Computed values

SrSmAlO4 (I4mm) by an optimally tuned hybrid (remark: 4f levels left out) => calculated band gap 5.8 eV
monoclinic Cd₄SiSe₆ (#9) by r2SCAN+rVV10 => calculated band gap 1.3 eV [observed: band gap 1.95 eV (monoclinic)]
scheelite-type PbWO₄ (#88) by hybrid DFT (HSE06) => calculated band gap 4.3 eV [observed: band gap 3.9 eV (scheelite)]
hexagonal KMo₃S₃ (#176) by r2SCAN+rVV10 => calculated band gap 0.0 eV